Simulation summary

BaCaTi2O6 in Amm2, -3% biaxial strain in the (010) plane
functional: MACE-MPA-0 (machine-learned potential)
energy relative to the unstrained cell: 22.23 meV/atom
mean in-plane stress, positive in tension: -10.09 GPa

orthorhombic K2SI3Br3 in Fmm2, #42, (001)-plane biaxial strain: +1.6%
functional: PBEsol
energy relative to the unstrained cell: 0.784 meV/atom
mean in-plane stress, positive in tension: 0.230 GPa

triclinic Cd4Hf3SnO12 in P-1, #2, under uniaxial strain of -1.5% in the [001] direction
functional: PET-OMat-S (machine-learned potential)
energy relative to the unstrained cell: 2.155 meV/atom
uniaxial stress, positive in tension: -3.652 GPa

Fe4CoPd2Ni in I4/mmm, +2.4% biaxial strain in the (001) plane
functional: EAM (force field)
energy relative to the unstrained cell: 3.945 meV/atom
mean in-plane stress, positive in tension: 1.725 GPa